At the DFT (PBEsol) level, the polar Pca2₁ phase of ZrO₂ with 3.12 cat.% Y and 3.12 cat.% Nb (σ = 0, Zr₃₀YNbO₆₄ SQS (one configuration), monodomain, direction 1 = longest axis, direction 3 = +P defined from the fluorite structure) (remark: not checked against measurements) shows an elastic constant C44 of 80 GPa, an elastic constant C55 of 83 GPa and an elastic constant C66 of 119 GPa. At the DFT (PBEsol) level, zinc replacing aluminum at the pure edge (1/2)⟨110⟩ dislocation in aluminum in #225 (Burgers vector b = 1/2⟨110⟩, ξ = ⟨112⟩, glide on (111), linear defect density of 1 per 9.8 Å) (remark: the same calculation in r2SCAN missed its lab check) shows a binding energy to the dislocation (positive if they attract) of 0.09 eV. At the r2SCAN on HSE06 geometries level, a Tl_{Si} center in c-silicon (charge 0, spin 1/2, about C3v symmetry, nucleus: Si with 3 Si at 2.32 to 2.35 Å and 1 Tl at 2.53 Å, 4.14 Å from the atom with the most spin, mean of 3 alike) (remark: probably depends on the cell's size) shows a net spin on the atom (in its Voronoi cell) of 0.020 electrons. According to r2SCAN meta-GGA, polar orthorhombic (Pca21) Hf₀.₅Zr₀.₅O₂ with Ga on 18.8% of the cation sites and compensating vacancies on 4.69% of the O sites (unstressed, disorder represented by a single Hf₁₃Zr₁₃Ga₆O₆₁ quasirandom cell) (remark: not checked against measurements) has a Hill bulk modulus of 168 GPa and a Hill shear modulus of 79 GPa. At the r2SCAN+rVV10 level, the reaction O-H* + TiCl4 → O-TiCl3* + HCl on a-HfO₂ with an OH site density of 6.7 sites/nm² (1.19 nm² supercell) (remark: one patch of a glass that a learned potential made) shows a length of the new Ti-O bond in the product of 1.70 Å. At the r2SCAN-D4//ωB97X-D3(BJ) level, gaseous FeI(CO)4 (name: tetracarbonyliodoiron) (remark: not checked against measurements) shows a vertical ionization energy of 8.20 eV and an adiabatic ionization energy of 8.21 eV. At the DFT (PBEsol) level, wurtzite Al₀.₆₇Sc₀.₃₃N alloyed with Ga at 50% of the cation sites (fully relaxed, single Ga₂₄Sc₁₆Al₈N₄₈ SQS, single domain) (remark: the same calculation in r2SCAN+rVV10 missed its lab check) shows a piezoelectric constant d33 of 15.3 pm/V, a piezoelectric constant d31 of -5.9 pm/V, a piezoelectric constant d15 of -3.4 pm/V and a piezoelectric constant d33,f of a clamped film (along c) of 8.60 pm/V. At the HSE06-D3(BJ)//r2SCAN+rVV10 level, the reaction [C4H9S]* + MoO2Cl2 → Cl* + [C4H9S]MoO2Cl at a full inhibitor layer of butanethiol (bound by BuSH + OH* → C4H9S* + H2O; 5.2 per nm²), less one molecule per cell, on amorphous InGaZnO4 with 6.9 OH per nm² (1.16 nm² cell) (remark: not checked against measurements; an unconfirmed saddle; one patch of a glass that a learned potential made; the slab has a lower form) shows a transition-state energy (relative to the separated reactants) of -0.57 eV and an activation barrier (from the adsorbed state) of 0.22 eV. According to transition-state theory on optB88-vdW//r2SCAN+rVV10, the reaction Hf(OtBu)4 → Hf(OtBu)3* + OtBu* (Hf(OtBu)4 = tetrakis(tert-butoxo)hafnium) at a full inhibitor layer of acetylacetone (enol) (bound by Hacac → C5H7O2* + ½ H2; 2.5 per nm²) on clean ruthenium (0001) surface (surface cell area 1.57 nm², p = 10 Pa) (remark: not checked against measurements; an unconfirmed saddle; the inhibitors move aside, over an unknown barrier; with estimated vibrations) has a log10 of the rate constant of the reaction from the adsorbed state in s⁻¹ (250 °C) of -12.1. According to r2SCAN+rVV10, an O vacancy near the interface of monoclinic HfO2(001) on amorphous SiO2 (2.5 Å into the monoclinic HfO2 from interface 1, total charge 0, reaction: among the atoms of the O vacancy + H2, a step that breaks Hf-H and forms Hf-H and Hf-H) (remark: one path at one site in one model; a more direct path may be much lower; a doubtful saddle; no saddle lies above both ends; the path dips below its end; the products have a lower arrangement; not checked against measurements) has a reverse barrier of 0.96 eV. At the LAK on r2SCAN geometries level, an O atom (bonded to 1 In, 1 Ga and 1 Zn; 3.14 Å from the defect) at an O vacancy (charge +2; the missing O was bonded to 1 In, 1 Ga and 2 Zn; nearest metals Zn at 2.1 Å, In at 2.5 Å, Ga at 2.6 Å, Zn at 2.7 Å and Zn at 3.5 Å) in amorphous indium gallium zinc oxide with an atomic ratio of In:Ga:Zn = 4:2:3 (remark: such values missed their lab check; a learned potential made the glass; includes a lasting rearrangement of the glass) shows a quadrupole coupling C_Q of ¹⁷O of 5.72 MHz. At the r2SCAN+rVV10//rev-vdW-DF2 level, the dissociation of adsorbed SiH₄ into adsorbed SiH₃ and H on O-precovered Mo(110) (8.0 O atoms per nm²) (surface cell area 1.12 nm²) (remark: the same calculation in rev-vdW-DF2 missed its lab check on clean surfaces' barriers; the layer rearranges into a higher form than its reference, and a lower one may exist; an adsorbed state may be short-lived; the top lies below the separated reactants or products) shows a reverse activation barrier from the separately adsorbed products of -0.27 eV.